Calculated properties

Task: estimate the DFT (r2SCAN) result for B19 TiAu martensite (biaxially strained by +0.5% in the (001) plane) (remark: doubtful: the average over energy may be far from the value at the Fermi level itself, and can even change the other way).
Answer: density of states within about 0.2 eV of the Fermi level 0.745 states/eV per atom

Task: estimate the DFT (LDA) result for Al₄ZnGa in P4/mmm, no. 123 (remark: doubtful).
Answer: density of states within about 0.2 eV of the Fermi level 0.372 states/eV per atom

Q: What does DFT (LDA) give for CuSiS3 in C2/m?
A: The density of states within about 0.2 eV of the Fermi level is 0.639 states/eV per atom and the largest spin moment on one atom is 0.000 μB.

Q: What does DFT-PBEsol give for NiCuAl in Imma, no. 74?
A: The density of states within about 0.2 eV of the Fermi level is 0.483 states/eV per atom, the shear modulus (Hill average) is 69.80 GPa, the Young's modulus (Hill average) is 181.2 GPa, the Poisson's ratio (Hill average) is 0.298, the longitudinal speed of sound in a polycrystal is 6.014 km/s and the transverse speed of sound in a polycrystal is 3.227 km/s.